First-principles data

Formula; Space group; System; Functional; Remark; Result
LiZrSb; P4/nmm; -; DFT-r2SCAN; -; "G 43 GPa; E-modulus 108 GPa"
Sr2Nb2O7; Cmc21; neutral O vacancy; DFT-r2SCAN; -; change in net magnetic moment per vacancy 0.77 μ_B
CsAuTe2Se; C2/c; (001) surface; the study of adsorption in HSE06 (starting from r²SCAN+rVV10's structures); at this coverage; HSE06 adsorption energy of H 0.56 eV
KMgAsO4; R-3; -; DFT-r2SCAN; -; "G 33 GPa; E-modulus 84 GPa"
Zr2PSe2(0001) slab; R-3m; -; r²SCAN+rVV10; -; work function 5.46 eV
Zr2MoPd; Fm-3m; -; DFT-r2SCAN; -; "G 64 GPa; E-modulus 170 GPa"
Sr4Mg4HgCo3(PO4)8; P1; -; r²SCANh; the magnetic order is undecided; "maximum local moment m_max 2.61 μ_B; magnetic polarization J 0.06 T; min(E_non-FM) − EFM -1 meV per magnetic atom"
CuZn2GaS4; I-4; -; DFT-HSE06; -; "computed direct band gap 2.52 eV; computed fundamental gap including spin–orbit effects 2.51 eV"
CaPd2In(10-12) slab; P63/mmc; -; DFT-r2SCAN; -; surface formation energy 0.98 J/m²
BaCa26(O2)27; I4/mmm; -; DFT-r2SCAN; -; ΔHf -2.07 eV/atom
YMg32Rh31Si32; Cm; -; DFT-r2SCAN; -; ΔHf -0.71 eV/atom
Ag2HgSiSe4; I-42m; -; r²SCAN+rVV10; -; net magnetization 0.00 Bohr magnetons per atom
Nb8FeRh23; P4/mmm; -; DFT-PBEsol; -; "density 11.61 g/cm^3; formation energy ΔEcp relative to the most competing phases 14 meV/atom; DOS at the Fermi level 0.55 per eV per atom"
SrInGeH(0001) slab; P3m1; -; DFT-r2SCAN; -; surface formation energy 0.54 J/m²
FeIn7V8O28; P1; -; r²SCAN+U; -; ΔHf -2.19 eV/atom
MoAs2O6; Fmm2; -; DFT-HSE06; -; computed electronic band gap 2.99 eV